Calculated properties

According to MACE-MPA-0 (machine-learned potential), InBPSb (space group Pmm2) has a lowest optical phonon at the zone centre (negative if imaginary) of 60.97 cm⁻¹.

According to Stillinger-Weber (force field), a sheet of MoSSe (-1% biaxial strain in its plane) has a lowest optical phonon at the zone centre (negative if imaginary) of 202.0 cm⁻¹.

According to PET-OMat-S (machine-learned potential), SnGePb (space group Imm2) has a lowest optical phonon at the zone centre (negative if imaginary) of 32.68 cm⁻¹.

According to PET-MAD-S 1.6+D3(BJ) (machine-learned potential), BeHg3Zn2Te6 (space group Cm) has a lowest optical phonon at the zone centre (negative if imaginary) of 17.92 cm⁻¹.

At the SevenNet-0 (machine-learned potential) level, In8Cu5Au3 (space group P-3m1) shows a lowest optical phonon at the zone centre (negative if imaginary) of 22.05 cm⁻¹.

According to MACE-MPA-0 (machine-learned potential), Pd5Ta (space group F-43m) has a lowest optical phonon at the zone centre (negative if imaginary) of -73.71 cm⁻¹.

According to PET-OMat-S (machine-learned potential), ZnMn3F8 (space group P-42m) has a lowest optical phonon at the zone centre (negative if imaginary) of 33.41 cm⁻¹.

At the MACE-MPA-0+D3(BJ) (machine-learned potential) level, TeO3 (space group R-3c) ([0001], [11-20] shear strain component = +3.38%) shows a lowest optical phonon at the zone centre (negative if imaginary) of 209.9 cm⁻¹.